Task: estimate the r2SCAN+rVV10 result for BiCTi₂ (#59).
Answer: single-crystal elastic constant C11 298 GPa, single-crystal elastic constant C12 51.9 GPa, single-crystal elastic constant C13 17.5 GPa, single-crystal elastic constant C22 239 GPa, single-crystal elastic constant C23 23.9 GPa and single-crystal elastic constant C33 57.4 GPa

Q: What does r²SCAN give for AgGeS₇Y₃ (#173)?
A: The first-neighbor distance r(Ge–S) is 2.19 Å, the first-neighbor distance r(Ag–S) is 2.43 Å and the first-neighbor distance r(Y–S) is 2.77 Å.

Q: What does r²SCAN give for Au₄Ca₂CuGe₃ (#115)?
A: The magnitude of e²qQ/h at the Cu site is 14.1 MHz and the highest nuclear quadrupole resonance frequency of copper is 7.06 MHz.

Q: What does r2SCAN+U+rVV10 give for NaFe₂(SO₃)₂(OH)·H₂O (#2)?
A: The single-crystal elastic constant C24 is -8.5 GPa, the single-crystal elastic constant C25 is -0.1 GPa, the single-crystal elastic constant C26 is 1.8 GPa, the single-crystal elastic constant C34 is -15.3 GPa, the single-crystal elastic constant C35 is 0.5 GPa and the single-crystal elastic constant C36 is 4.5 GPa.

Task: estimate the r²SCAN result for Ca2LaIr9 (R-3m).
Answer: magnitude of e²qQ/h at the La site 63.2 MHz and highest nuclear quadrupole resonance frequency of lanthanum 13.5 MHz

Q: What does r²SCAN give for As₅GeSc₆ (#12)?
A: The density of states at the Fermi level is 0.22 per eV per atom.

Q: What does r²SCAN give for InSbO4 (Cmmm)?
A: The single-crystal elastic constant C11 is 458 GPa, the single-crystal elastic constant C12 is 27.4 GPa, the single-crystal elastic constant C13 is 160 GPa, the single-crystal elastic constant C22 is 279 GPa, the single-crystal elastic constant C23 is 115 GPa and the single-crystal elastic constant C33 is 409 GPa.

Task: estimate the r²SCAN result for Cs₂EuF₆ (#164).
Answer: EFG tensor eigenvalue V_zz for Cs -3.47 ×10²¹ V/m², cesium electric field gradient (EFG) asymmetry parameter 0.02, magnitude of e²qQ/h at the Cs site 0.288 MHz, highest nuclear quadrupole resonance frequency of cesium 0.062 MHz, EFG tensor eigenvalue V_zz for F 8.83 ×10²¹ V/m² and fluorine electric field gradient (EFG) asymmetry parameter 0.02